1T-HfS2 in P-3m1, I on S's site | DD-RSH-CAM (remark: this charge state isn't settled) | distance from the I atom to its nearest neighbour, Hf (charge +1) 2.95 Å | displacement of the I atom from the lattice site (charge +1) 0.35 Å | distance from the I atom to its nearest neighbour, Hf (charge 0) 2.94 Å | displacement of the I atom from the lattice site (charge 0) 0.34 Å